With r2SCAN, we obtain for NZr (space group Pm-3m) a formation energy from the elements of -1.0 eV/atom. In the lab, NZr (Fm-3m) shows a formation enthalpy of -87 kcal/mol, or -1.89 eV/atom (298 K).